Experimentally, Pd (Fm-3m) has a band gap of 0 eV (a metal, no gap).
Q: What does HISS give for Pd [Fm-3m]?
A: The computed electronic band gap is 0.00 eV.

Task: estimate the DFT-HSE06 result for the (10-11) surface of VMo6 [R-3m] (3.7 Å film).
Answer: computed electronic band gap 0.00 eV